Calculated properties

When Zn<sub>2</sub>CuZr<sub>3</sub> [No. 123] (with the lattice vectors of Ti<sub>3</sub>CuZn<sub>2</sub>) is calculated with HSE, the minimum optical phonon frequency ω<sub>min</sub> at the Γ point (imaginary modes negative) is 100.8 1/cm.
We ran GGA-PBEsol on YLiS<sub>2</sub> [No. 141] (biaxially strained by -1.6% in the (001) plane) and found that its minimum optical phonon frequency ω<sub>min</sub> at the Γ point (imaginary modes negative) is 106.1 1/cm, its average high-frequency dielectric constant is 6.368, its orientationally averaged refractive index in the long-wavelength limit is 2.523 and its birefringence (n<sub>e</sub> − n<sub>o</sub>) is -0.082.